At the DFT-PBEsol level, the band of the Mo-F stretch of F bonded to Mo (the lower in wavenumber of 2 such; one mode per cell) at the reacting site after the step O-H* + MoF6 → O-MoF5* + HF on hydroxylated alpha-Al2O3 (0001) carrying 15.3 × 10¹⁴ bridging OH/cm² (cell covering 1.4 square nanometres) (remark: not checked against measurements; the product may have lower forms; less sure, as it couples to atoms that were held; rough, from few k-points) shows an IR intensity per cell summed over both in-plane directions of 70 km/mol.